DFT results

compound, symmetry, case, theory, remark, result, expt.
"substrate-free Hf0.5Zr0.5O2 film with a thickness of 6 cation layers, cut parallel to the (010) plane of the polar Pca21 crystal", -, "polar axis along c, alternating Hf and Zr planes, 2 H2O adsorbed per 27 Å² surface cell on each side", one-shot HSE06 on r²SCAN+rVV10 orbitals and geometries, the same calculation in r2SCAN+rVV10 missed its lab check, "E_surf (mean of both faces, relative to the crystal and free H2O at 0 K) -0.06 J m-2", -
free-standing brookite TiO2(111) slab with 6 cation layers, -, "Miller indices referred to a 9.2 × 5.4 × 5.1 Å cell, clean surface", r²SCAN+rVV10, not checked against measurements, E_surf (mean of both faces) 1.22 J m-2; abs(E_vac(top face) − E_vac(bottom face)) 0.01 eV, -
Co, No. 194, "(20-21) surface plane, unreconstructed stepped surface, (10-11) terraces with closely spaced top two planes, PBEsol minimum-energy edge termination with 8-fold coordinated Co as its least coordinated atom", LDA on rescaled PBEsol geometries, not checked against measurements, E_surf 3.12 J m-2, Co (phase not stated): mean surface energy = 1.95 J/m² (at melting point)
a free-standing (110) film of 10 cation layers cut from rock salt (Fm-3m) ZnO, -, "2×2 cell, with 3 HF taken up on each face per 51 Å² cell", r²SCAN+rVV10, not checked against measurements, "E_surf (mean of both faces, relative to the crystal and free HF at 0 K) -0.30 J m-2; energy with respect to bulk wurtzite (P63mc) and gas-phase HF at 0 K 99.5 meV per cation; parent bulk energy referenced to wurtzite (P63mc) 148.0 meV per cation; ΔE_ads per HF vs. the bare slab (exothermic if negative) -2.479 eV", -
a free-standing (110) film of 4 cation layers cut from rutile (P42/mnm) SnO2, -, "2×1 cell, with 1 × (O replaced by 2 Cl) on each face per 43 Å² cell", one-shot HSE06 on r²SCAN+rVV10 orbitals and geometries, not checked against measurements, "E_surf (mean of both faces, relative to the crystal and free HCl and H2O at 0 K) 0.44 J m-2; energy relative to bulk rutile (P42/mnm) and free HCl and H2O at 0 K 149.0 meV per cation; total-energy change per oxygen atom of the bare film replaced by 2 Cl, with uptake of HCl and release of H2O (exothermic if negative) -2.068 eV; shift in bulk-based ionization potential from the bare-slab value (averaged over both surfaces) 0.34 eV", -
"freestanding HfO2 membrane with (211) faces and 5 cation layers, derived from the antipolar orthorhombic Pbca polymorph", -, "clean surfaces, biaxial strain ε = +3%, indices of the 10.0 × 5.2 × 5.0 Å bulk cell", LDA on r²SCAN+rVV10 geometries, not checked against measurements; it may have no barrier to the lower form; only metastable, "E_surf (mean of both faces, relative to the equally strained crystal) 1.58 J m-2; total energy minus that of the strain-free bulk P21/c structure 604.7 meV per cation; abs(E_vac(top face) − E_vac(bottom face)) 0.62 eV", -
4-cation-layer (0001) free-standing slab of La2O3 in the hexagonal P-3m1 phase, -, "indexing cell 3.9 × 3.9 × 6.1 Å, surface cell 2×2, NH3 coverage per face: 1 per 53 Å²", PBEsol on r²SCAN+rVV10 geometries, not checked against measurements, "E_surf (mean of both faces, relative to the crystal and free NH3 at 0 K) 0.63 J m-2; energy with respect to hexagonal bulk (P-3m1) and isolated NH3 molecules at 0 K 263.8 meV per cation; ΔE_ads per NH3 vs. the bare slab (exothermic if negative) -0.538 eV", -
isolated slab of 6 cation layers cleaved from bulk rutile GeO2 (P42/mnm) along the (101) plane, -, "2×1 slab, coverage of 6 H2O per 46 Å² on each face", one-shot HSE06 on r²SCAN+rVV10 orbitals and geometries, the same calculation in r2SCAN+rVV10 missed its lab check, "E_surf (mean of both faces, relative to the crystal and free H2O at 0 K) -0.61 J m-2; ΔE_ads per H2O vs. the bare slab (exothermic if negative) -1.067 eV", -